Compound  Symmetry  Theory  Remark  Result
Fe5(PO4)4  P-1, triclinic  r2SCAN+U  -  volume 12.2 Å³ per atom
ScHf2TaCo8  R3m, rhombohedral  r²SCAN  -  states at the Fermi level 0.52 per eV per atom
UNpCl6  R-3, rhombohedral  r2SCAN+U shifted to the HSE06 gap  -  refractive index at 589 nm (across c) 1.85; refractive index at 589 nm (along c) 1.91
LaAgSn2  P4/nmm  r²SCAN  -  states at the Fermi level per eV per atom of its element (La 5d) 0.62; states at the Fermi level per eV per atom of its element (La 4f) 0.088; states at the Fermi level per eV per atom of its element (Ag 4d) 0.065; states at the Fermi level per eV per atom of its element (Sn 5s) 0.028; states at the Fermi level per eV per atom of its element (Sn 5p) 0.47
BaNi2Zn  R-3m  r²SCAN  -  interband ε2 (3 eV) 9.5; interband ε2 (5 eV) 2.6
Sc6GaAs2Se3  C2/m, monoclinic  r²SCAN  -  reflectance (450 nm) 33 %; reflectance (550 nm) 33 %; reflectance (633 nm) 37 %; reflectance (650 nm) 37 %
NiCoTe4  C2/m, monoclinic  r2SCAN+rVV10  -  mean Bader charge (Ni) 0.05 e; mean Bader charge (Co) 0.11 e; mean Bader charge (Te) -0.04 e
LaNi2Sn  Pmma  r²SCAN  metallic, and in good metals electrons carry most of the heat  bulk over shear modulus 3.14; longitudinal sound speed 3.74 km/s; transverse sound speed 1.77 km/s; mean sound speed 1.99 km/s; Debye temperature 219 K; minimum lattice thermal conductivity 0.55 W/(m K)
BaZnGa  Imm2, orthorhombic  r²SCAN  -  mean Bader charge (Ba) 1.14 e; mean Bader charge (Zn) -0.44 e; mean Bader charge (Ga) -0.70 e
NiPtBi4  P21/c, monoclinic  r2SCAN+rVV10  -  reflectance (450 nm) 66 %; reflectance (550 nm) 67 %; reflectance (633 nm) 68 %; reflectance (650 nm) 68 %
Na2InVF6  P1  r2SCAN+U  -  energy above hull 72 meV/atom; density 3.57 g/cm³
scheelite ZrGeO4  -  r²SCAN  -  mean electron mass 1.20 electron masses